Calculated properties

When SnPtSe4 [P2/c] (-1.6% uniaxial strain along [010]) is calculated with rev-vdW-DF2, the energy difference ΔE with respect to the unstrained lattice is 1.841 meV/atom and the uniaxial stress (tension positive) is -1.579 GPa.
We ran MACE-MPA-0 (machine-learned potential) on BCo3La [Pm-3m, no. 221] and found that its cell volume per atom is 13 Å3/atom.
We ran HSE06 on a two-dimensional crystal of molybdenum(IV) sulfide and found that its calculated electronic band gap is 2.3 eV.
We ran GGA-PBEsol on Bi2FeO6Sc [R3, no. 146] (remark: not the ground state) and found that its C33 is 136.2 GPa, its C44 is 39.86 GPa, its maximum local spin moment is 3.682 μ_B, its Poisson's ratio ν_H in the Hill approximation is 0.327, its longitudinal sound velocity v_l (polycrystalline) is 4.607 km s⁻¹ and its v_t (polycrystal) is 2.334 km s⁻¹.
When PbTiS4 [Cmmm] is calculated with GGA-PBEsol, the cell volume per atom is 22 Å3/atom.
We ran GGA-PBEsol on Cl6InKNaRb [F-43m, no. 216] and found that its enthalpy of formation is -1.7 eV/atom.
When Ag2O7P2Pd [C2/c, no. 15] (biaxially strained by +2% in the (010) plane) is calculated with SCAN, the calculated electronic band gap is 1.5 eV.
We ran GGA-PBEsol on Fe2CoNi [Pmmm] (-1% uniaxial strain along [010]) and found that its net magnetic moment μ is 1.8 μ_B/atom.